{"compound": "4H-SiC", "system": "As in an interstitial position", "method": "DD-RSH-CAM", "remark": "a lower state may be missing; the guest may have taken a host atom's site; this method missed its lab check on levels", "zero phonon line (electron capture at charge +2) [eV]": 2.10, "relaxation energy (electron capture at charge +2) [eV]": 0.43, "mean phonon energy (electron capture at charge +2) [meV]": 118, "lower bound on the Huang Rhys factor (electron capture at charge +2)": 3.6, "classical barrier to nonradiative capture (electron capture at charge +2) [eV]": 1.63, "emission peak if radiative (electron capture at charge +2) [eV]": 1.67}
{"compound": "ceria (CeO2)", "space_group": "Fm-3m", "system": "Pb on Ce's site", "method": "r2SCAN with HSE06 band edges", "zero phonon line (hole capture at charge -2) [eV]": 1.97, "relaxation energy (hole capture at charge -2) [eV]": 0.47, "mean phonon energy (hole capture at charge -2) [meV]": 47, "lower bound on the Huang Rhys factor (hole capture at charge -2)": 10.0, "classical barrier to nonradiative capture (hole capture at charge -2) [eV]": 1.19, "emission width at 300 K (hole capture at charge -2) [eV]": 0.41}